CsRbSnF6 (space group P-3m1), P-3m1 order with 100% unlike pairs | LDA | B$_{0}$: 35 GPa
hafnium titanium selenide (Hf$_{2}$TiSe$_{6}$) (space group P-3m1), +2.4% (11-20) biaxial strain, out-of-plane dimension fixed | PBE+D3(BJ) | computed E$_{g}$: 0.00 eV